DFT results

Task: estimate the r2SCAN result for interstitial C (C_i) in monoclinic ZrO2 (space group P21/c, monoclinic) (charge +4, C1 symmetry) (remark: the structure may be metastable in r2SCAN).
Answer: mean separation of the defect's carbon atom from 3 neighbouring oxygen atoms 1.283 Å and net spin magnetic moment 0 μB

Task: estimate the scalar-relativistic ωB97M-V result for an isolated pair of neutral Ga and Rb atoms (lowest electronic state found, head-on collision, by centre-of-mass energy) (remark: not checked against measurements).
Answer: minimum interatomic separation R_min in a collision at 1000 eV 0.608 Å and minimum interatomic separation R_min in a collision at 3000 eV 0.4225 Å

Task: estimate the transition-state theory on optB88-vdW//r2SCAN+rVV10 result for HfCl4 adsorbed on a full inhibitor layer of benzenethiol (bound by PhSH + OH* → C6H5S* + H2O; 4.2 per nm²), less one molecule per cell, on amorphous HfO2 with 6.7 OH/nm² (1.19 nm² cell, gas at 10 Pa) (remark: not checked against measurements; one patch of a glass that a learned potential made; with estimated vibrations).
Answer: base-10 logarithm of the equilibrium fractional coverage of the intact adsorbate at 250 °C, without reactions -3.3

Q: What does r2SCAN give for Si (Fd-3m) with B on 1.56% of the Si sites (7.7×10²⁰ cm⁻³) (periodic array of neutral dopants, at the undoped r2SCAN lattice, no spin-orbit coupling) (remark: the same calculation in HSE06 missed its lab check)?
A: The theoretical energy gap change due to doping, between the band edges of host character is -0.013 eV.